Computed values

1. BaMg₂N₂ (P3̄m1): diffusion Monte Carlo on cohesion (with LDA's fixed nodes, against r2SCAN) change in cohesive energy on going from DFT to diffusion QMC -0.13 eV/atom